| crystal | system | functional | remark | result |
|---|---|---|---|---|
| N_O centre near the interface of Al2O3-capped Al0.25Ga0.75N(0001) | 1.0 Å into amorphous Al2O3 from interface 1, Ga face (0001) of Al0.25Ga0.75N against Al2O3, site bonded to 2 Al + 1 Ga | TASK | one site in one model; a metastable level in HSE06; the glass itself may hold the carrier; includes a wider rearrangement of the stack; not converged with the cell's size; the same calculation in HSE06 missed its lab check | (+2/+1) charge transition level above the VBM of Al0.25Ga0.75N 0.84 eV |
| N(Si)2 dangling-bond defect near the interfaces of Si3N4 with the polar faces of Al0.25Ga0.75N | 5.3 Å inside a-Si3N4, from interface 1, the metal face (0001) of Al0.25Ga0.75N against Si3N4 | HSE | one site in one model; this method missed its lab check | (+1/0) charge transition level above the VBM of Al0.25Ga0.75N 1.99 eV; (0/-1) charge transition level above the VBM of Al0.25Ga0.75N 2.08 eV |
| V_O–2H complex near the interface of SiO2 on the polar Al0.25Ga0.75N faces | 1.0 Å inside a-SiO2, from interface 1, the metal face (0001) of Al0.25Ga0.75N against SiO2 | HSE | one site in one model; this method missed its lab check | (+2/0) charge transition level above the VBM of Al0.25Ga0.75N 2.11 eV |